- bare NiO(100), top Ni atom (originally bonded to 5 O), 1.38 nm² cell: r2SCAN+rVV10 Bader charge of the Ni atom 1.24 e, length of the Ni atom's shortest bond to the surface 2.05 Å